First-principles data

## O vacancy with added N near the Al2O3/In0.5Ga0.5As(110) interface, 0.3 Å from Al2O3/In0.5Ga0.5As interface 1 on the upper (110) face of In0.5Ga0.5As, within the amorphous Al2O3
HSE06 results
remark: one site in one model; one charge is only metastable; includes a wider rearrangement of the stack; this method missed its lab check
E(+2/+1) − E_V, with E_V of In0.5Ga0.5As: -1.16 eV
E(+1/0) − E_V, with E_V of In0.5Ga0.5As: -0.11 eV